DFT results

Crystal & Space group & System & Functional & Remark & Result \\
\hline
GaAs & - & B interstitial defect (Bᵢ), charge state +1, free-carrier scattering neglected, defect concentration 1 × 10²⁰ cm⁻³ & r²SCAN + T-matrix and Boltzmann transport & this method missed its lab check on dopants that give free carriers; the defect's scattering is probably a little low & mean phonon-defect scattering rate τ⁻¹ at a frequency of 0.5 THz 0.046 ns⁻¹; mean phonon-defect scattering rate τ⁻¹ at a frequency of 1 THz 1.3 ns⁻¹; mean phonon-defect scattering rate τ⁻¹ at a frequency of 1.5 THz 38 ns⁻¹; mean phonon-defect scattering rate τ⁻¹ at a frequency of 2 THz 80 ns⁻¹; mean phonon-defect scattering rate τ⁻¹ at a frequency of 3 THz 61 ns⁻¹; mean phonon-defect scattering rate τ⁻¹ at a frequency of 4 THz 56 ns⁻¹ \\
zinc-blende AlP & - & O interstitial defect (Oᵢ), charge state -2, free-carrier scattering neglected, defect concentration 1 × 10²⁰ cm⁻³ & PBEsol (partly with r²SCAN force constants) + T-matrix and Boltzmann transport & the same calculation in r2SCAN missed its lab check on dopants that give free carriers; the defect's scattering is probably a little low & mean phonon-defect scattering rate τ⁻¹ at a frequency of 1 THz 0.29 ns⁻¹; mean phonon-defect scattering rate τ⁻¹ at a frequency of 1.5 THz 1.7 ns⁻¹; mean phonon-defect scattering rate τ⁻¹ at a frequency of 2 THz 6.1 ns⁻¹; mean phonon-defect scattering rate τ⁻¹ at a frequency of 3 THz 74 ns⁻¹; mean phonon-defect scattering rate τ⁻¹ at a frequency of 4 THz 130 ns⁻¹; mean phonon-defect scattering rate τ⁻¹ at a frequency of 6 THz 110 ns⁻¹ \\
β-SiC & - & Al interstitial defect (Alᵢ), charge state +3, free-carrier scattering neglected, defect concentration 1 × 10²⁰ cm⁻³ & r²SCAN + T-matrix and Boltzmann transport & this method missed its lab check on dopants that give free carriers; the defect's scattering is probably a little low & mean phonon-defect scattering rate τ⁻¹ at a frequency of 2 THz 0.13 ns⁻¹; mean phonon-defect scattering rate τ⁻¹ at a frequency of 3 THz 0.76 ns⁻¹; mean phonon-defect scattering rate τ⁻¹ at a frequency of 4 THz 2.8 ns⁻¹; mean phonon-defect scattering rate τ⁻¹ at a frequency of 6 THz 20 ns⁻¹; mean phonon-defect scattering rate τ⁻¹ at a frequency of 8 THz 120 ns⁻¹; mean phonon-defect scattering rate τ⁻¹ at a frequency of 12 THz 200 ns⁻¹ \\
alpha-Al₂O₃ & - & Mo substitutional on Al (MoAl), charge state +3, free-carrier scattering neglected, defect concentration 1 × 10²⁰ cm⁻³ & r²SCAN + T-matrix and Boltzmann transport & this method missed its lab check on dopants that give free carriers; the defect's scattering is probably a little low & mean phonon-defect scattering rate τ⁻¹ at a frequency of 2 THz 2.5 ns⁻¹; mean phonon-defect scattering rate τ⁻¹ at a frequency of 3 THz 27 ns⁻¹; mean phonon-defect scattering rate τ⁻¹ at a frequency of 4 THz 320 ns⁻¹; mean phonon-defect scattering rate τ⁻¹ at a frequency of 6 THz 200 ns⁻¹; mean phonon-defect scattering rate τ⁻¹ at a frequency of 8 THz 210 ns⁻¹; mean phonon-defect scattering rate τ⁻¹ at a frequency of 12 THz 200 ns⁻¹ \\
C & Fd-3m, cubic & Er at a substitutional site, net charge -1 per defect, number density 1 x 10^20/cm^3, scattering by free charge carriers excluded & PBEsol (partly with r²SCAN force constants) + T-matrix and Boltzmann transport & the same calculation in r2SCAN missed its lab check on dopants that give free carriers; from a small supercell, whose images affect the defect strongly & mean phonon-defect scattering rate τ⁻¹ at a frequency of 4 THz 21 ns⁻¹; mean phonon-defect scattering rate τ⁻¹ at a frequency of 6 THz 20 ns⁻¹; mean phonon-defect scattering rate τ⁻¹ at a frequency of 8 THz 35 ns⁻¹; mean phonon-defect scattering rate τ⁻¹ at a frequency of 12 THz 100 ns⁻¹; mean phonon-defect scattering rate τ⁻¹ at a frequency of 16 THz 190 ns⁻¹; mean phonon-defect scattering rate τ⁻¹ at a frequency of 24 THz 140 ns⁻¹ \\
AlN & - & Fe substitutional on Al (FeAl), 1 × 10^20 defects per cm^3, each with charge -1 and 4 unpaired electrons, no phonon scattering by free carriers & HSE06 (partly with r²SCAN force constants) + T-matrix and Boltzmann transport & the same calculation in r2SCAN missed its lab check on dopants that give free carriers; the defect's scattering is probably a little low; leaves out scattering by the defect's spin or reorientation & mean phonon-defect scattering rate τ⁻¹ at a frequency of 2 THz 2.5 ns⁻¹; mean phonon-defect scattering rate τ⁻¹ at a frequency of 3 THz 38 ns⁻¹; mean phonon-defect scattering rate τ⁻¹ at a frequency of 4 THz 26 ns⁻¹; mean phonon-defect scattering rate τ⁻¹ at a frequency of 6 THz 140 ns⁻¹; mean phonon-defect scattering rate τ⁻¹ at a frequency of 8 THz 90 ns⁻¹; mean phonon-defect scattering rate τ⁻¹ at a frequency of 12 THz 95 ns⁻¹ \\
cassiterite (SnO₂) & - & H substitutional on O (HO), charge state +1, free-carrier scattering neglected, defect concentration 1 × 10²⁰ cm⁻³ & r²SCAN + T-matrix and Boltzmann transport & this method missed its lab check on dopants that give free carriers; the defect's scattering is probably a little low; rough, as a distortion around the defect is nearly unstable & mean phonon-defect scattering rate τ⁻¹ at a frequency of 1.5 THz 12 ns⁻¹; mean phonon-defect scattering rate τ⁻¹ at a frequency of 2 THz 140 ns⁻¹; mean phonon-defect scattering rate τ⁻¹ at a frequency of 3 THz 68 ns⁻¹; mean phonon-defect scattering rate τ⁻¹ at a frequency of 4 THz 40 ns⁻¹; mean phonon-defect scattering rate τ⁻¹ at a frequency of 6 THz 39 ns⁻¹; mean phonon-defect scattering rate τ⁻¹ at a frequency of 8 THz 50 ns⁻¹ \\
MgO & - & Fe interstitial defect (Feᵢ), 1 × 10^20 defects per cm^3, each with charge +1 and 3 unpaired electrons, no phonon scattering by free carriers & HSE06 (partly with r²SCAN force constants) + T-matrix and Boltzmann transport & the same calculation in r2SCAN missed its lab check on dopants that give free carriers; the defect's scattering is probably a little low; leaves out scattering by the defect's spin or reorientation; rough, as an atom is too loosely held to be harmonic & mean phonon-defect scattering rate τ⁻¹ at a frequency of 2 THz 44 ns⁻¹; mean phonon-defect scattering rate τ⁻¹ at a frequency of 3 THz 180 ns⁻¹; mean phonon-defect scattering rate τ⁻¹ at a frequency of 4 THz 230 ns⁻¹; mean phonon-defect scattering rate τ⁻¹ at a frequency of 6 THz 250 ns⁻¹; mean phonon-defect scattering rate τ⁻¹ at a frequency of 8 THz 230 ns⁻¹; mean phonon-defect scattering rate τ⁻¹ at a frequency of 12 THz 290 ns⁻¹ \\